DFT results

compound & space group & system & functional & remark & result \\
\hline
N4TaW3 & No. 25 & Sb-on-W substitution (Sb_{W}) (site 2 of 3), sublattice concentration 1/12 & HSE06 hybrid DFT & - & density of states within about 0.4 eV of the Fermi energy 0.238 states/eV per atom \\
Pt2S2Se4Ta & No. 8 & neutral Pt monovacancy (V_{Pt}) (next to 1 S and 5 Se), supercell of 27 atoms & TASK & - & density of states within about 0.4 eV of the Fermi energy 0.241 states/eV per atom \\
C4SiTaTi6 & No. 187 & neutral Ta monovacancy (V_{Ta}), supercell of 48 atoms & r2SCAN+SOC & - & density of states within about 0.4 eV of the Fermi energy 0.383 states/eV per atom \\
Co7RuTa3Ti & No. 160 & Pd-on-Ru substitution (Pd_{Ru}), sublattice concentration 1/4 & GGA-PBEsol & - & density of states within about 0.4 eV of the Fermi energy 1.399 states/eV per atom; DOS spin polarization near EF -8.21 %; maximum spin magnetic moment on a single atom 0.460 μ_B \\
HfN5NbZr3 & No. 107 & neutral Hf-on-Zr antisite (Hf_{Zr}) (site 2 of 3), supercell of 50 atoms & r2SCAN+SOC & doubtful & density of states within about 0.4 eV of the Fermi energy 0.341 states/eV per atom \\
Ir4Ni & No. 166 & Cu-on-Ni substitution (Cu_{Ni}), sublattice concentration 1/7 & MS-B86bl & - & density of states within about 0.4 eV of the Fermi energy 1.028 states/eV per atom \\
CuIn4Pd & No. 97 & Au-on-Pd substitution (Au_{Pd}), x_Au = 12.5% & GGA-PBEsol & - & density of states within about 0.4 eV of the Fermi energy 0.400 states/eV per atom \\
IrYZn & No. 157 & Gd-on-Y substitution (Gd_{Y}), sublattice concentration 1/9 & GGA-PBEsol & - & density of states within about 0.4 eV of the Fermi energy 0.478 states/eV per atom; DOS spin polarization near EF -0.31 %; net μ_spin per cell 7.045 μ_B; maximum spin magnetic moment on a single atom 6.955 μ_B \\
AgAl6Sr & No. 123 & - & DFT-LDA & - & density of states within about 0.4 eV of the Fermi energy 0.278 states/eV per atom \\
Al16Co15Ti & No. 225 & - & BEEF-vdW & - & density of states within about 0.4 eV of the Fermi energy 0.554 states/eV per atom; DOS spin polarization near EF 19.43 %; maximum spin magnetic moment on a single atom 0.347 μ_B \\
FeGa2Y8 & No. 12 & - & GGA-PBEsol & - & density of states within about 0.4 eV of the Fermi energy 0.976 states/eV per atom \\
cubic niobium-three-tin & - & Mo-on-Sn substitution (Mo_{Sn}), sublattice concentration 1/8 & r2SCAN meta-GGA & - & density of states within about 0.4 eV of the Fermi energy 0.970 states/eV per atom \\
AgZnZr4 & No. 123 & neutral Zn-on-Ag antisite (Zn_{Ag}), supercell of 24 atoms & HSE06 hybrid DFT & - & density of states within about 0.4 eV of the Fermi energy 0.595 states/eV per atom \\
YPd5Te & P4/mmm & - & HSEsol & - & density of states within about 0.4 eV of the Fermi energy 0.271 states/eV per atom \\
Hf2NbS8Zr & No. 6 & - & DFT-LDA & - & density of states within about 0.4 eV of the Fermi energy 0.318 states/eV per atom \\
Al4Au2SiY & No. 129 & neutral Al-on-Au antisite (Al_{Au}) (8-fold site), supercell of 32 atoms & r2SCAN meta-GGA & - & density of states within about 0.4 eV of the Fermi energy 0.234 states/eV per atom \\
HgS3Sn2 & No. 139 & neutral Hg monovacancy (V_{Hg}), supercell of 30 atoms & r2SCAN meta-GGA & - & density of states within about 0.4 eV of the Fermi energy 0.231 states/eV per atom \\
CGeSi2 & No. 6 & - & r2SCAN meta-GGA & - & density of states within about 0.4 eV of the Fermi energy 0.098 states/eV per atom \\
Y2BiO2 & I4/mmm & - & MS-B86bl & - & density of states within about 0.4 eV of the Fermi energy 0.121 states/eV per atom \\
CsCl-type cobalt monosilicide & - & Nb-on-Co substitution (Nb_{Co}), x_Nb = 6.25% & DFT-LDA & - & density of states within about 0.4 eV of the Fermi energy 0.731 states/eV per atom; DOS spin polarization near EF -6.46 % \\
Ba2Ga3Pt4Sb & No. 21 & Y-on-Ba substitution (Y_{Ba}), sublattice concentration 1/6 & GGA-PBEsol & - & density of states within about 0.4 eV of the Fermi energy 0.431 states/eV per atom \\
Au2Pt & No. 164 & - & GGA-PBEsol & - & density of states within about 0.4 eV of the Fermi energy 0.443 states/eV per atom \\
AgAl12Cu4IrPt2 & No. 8 & - & GGA-PBEsol & - & density of states within about 0.4 eV of the Fermi energy 0.201 states/eV per atom; excess enthalpy over a mechanical mixture of P3m1 PtAgCu2Al6 and P3m1 PtIrCu2Al6 -7.795 meV per atom \\
HfMoSi8W2 & No. 69 & Al-on-Si substitution (Al_{Si}) (next to 1 Mo, 5 Si and 4 W), sublattice concentration 1/16 & HSE06 hybrid DFT & - & density of states within about 0.4 eV of the Fermi energy 0.248 states/eV per atom \\
AuIn3Zr4 & No. 123 & Ta-on-Zr substitution (Ta_{Zr}) (next to 8 In and 4 Zr), sublattice concentration 1/16 & r2SCAN+SOC & - & density of states within about 0.4 eV of the Fermi energy 0.620 states/eV per atom \\
Hf3CoSi3 & C2/m & Sb substituting for Si (next to 3 Co, 5 Hf and 1 Si), 5.56% Sb & r2SCAN meta-GGA & doubtful: the average over energy may be far from the value at the Fermi level itself, and can even change the other way & density of states within about 0.4 eV of the Fermi energy 0.490 states/eV per atom \\
TaV5 & P2/m & - & WC & - & density of states within about 0.4 eV of the Fermi energy 1.567 states/eV per atom \\
Ag2FeO4Zn & No. 10 & neutral Ag monovacancy (V_{Ag}) (site 1 of 2), supercell of 32 atoms & HSE06 hybrid DFT & - & density of states within about 0.4 eV of the Fermi energy 0.147 states/eV per atom; DOS spin polarization near EF 49.33 %; net μ_spin per cell 9.001 μ_B; maximum spin magnetic moment on a single atom 3.353 μ_B \\
KNb2O6Sr & No. 65 & C-on-O substitution (C_{O}) (site 1 of 2), sublattice concentration 1/18 & AM05 & - & density of states within about 0.4 eV of the Fermi energy 0.129 states/eV per atom \\
Sc3NiAu2 & P-3m1 & Pt substituting for Au (site 3 of 3), 25% Pt & r2SCAN+SOC & - & density of states within about 0.4 eV of the Fermi energy 0.650 states/eV per atom \\
D03 Fe3Ni & - & - & GAM & - & density of states within about 0.4 eV of the Fermi energy 0.891 states/eV per atom; DOS spin polarization near EF -69.84 %; maximum spin magnetic moment on a single atom 2.865 μ_B; MCA energy (positive for easy-axis anisotropy) 0.000 meV per atom; MAE per unit volume (positive for easy-axis anisotropy) 0.000 MJ/m³; orbital moment m_orb of the most strongly magnetic element 0.047 μ_B \\
Pd3Se2 & No. 146 & Br-on-Se substitution (Br_{Se}), sublattice concentration 1/14 & r2SCAN+SOC & - & density of states within about 0.4 eV of the Fermi energy 0.404 states/eV per atom \\